Formula	Space group	Theory	Magnetic moment [μB per atom]
Fe3Ni12Rh	P4/mmm	DFT (r2SCAN)	1.21
Sc2InS4	Fd-3m	r2SCANh	0.00
antiperovskite Ni3CdC	-	DFT (r2SCAN)	0.00
SrNi2Ge2	I4/mmm	DFT (r2SCAN)	0.00
copper(II) triflate	P-1	r2SCAN+U+rVV10	0.00
MgHgTe2	I-42d	HSE06+D3	0.00
silicon pyrophosphate	P6_3/m	DFT (r2SCAN)	0.00
Ca2CrNbO6	P2_1/c	DFT (r2SCAN)	0.00
Cu5Au6	I4/mmm	DFT (r2SCAN)	0.00
Hf15SnO32	P1	DFT (r2SCAN)	0.00
BaPb3-type yttrium trialuminide	-	DFT (r2SCAN)	0.00
rock-salt ThGe	-	DFT (r2SCAN)	0.00
MgHg4Te5	I-4	DFT (r2SCAN)	0.00
MgZn2(AsO4)2	P2_1/c	hybrid DFT (HSE06)	0.00
Y16HgSi31	Fmm2	DFT (r2SCAN)	0.00
Hf2Ni3Cu4	C2/m	DFT (r2SCAN)	0.00